HSE06-D3(BJ)//r2SCAN+rVV10 with a CCSD(T) cluster correction predicts that the etch step (*CH2)(*O)2SiF + HF(g) + NH3(g) → (*CH2)(*O)SiF2 + *OH + NH3(g) (HF breaking the Si-O back bond, with NH3 as the proton's relay; CH2 in place of one of the site's O neighbours) on hydroxylated α-cristobalite SiO₂(101) (4.9 OH/nm², single silanols) (supercell cross-section 1.63 nm²) (remark: not checked against measurements; a better way to the gas may need less) has a desorption energy of the gaseous product of 0.54 eV.